{"compound": "CaZnSn", "space_group": "P63mc", "method": "MS2", "calculated E_g [eV]": 0.00}